First-principles data

| formula | space group | case | method | cell volume per atom [Å³/atom] |
|---|---|---|---|---|
| GeSiO4 | Cmmm | -1% biaxial strain in the (100) plane | rigid-ion Morse (force field) | 8.8 |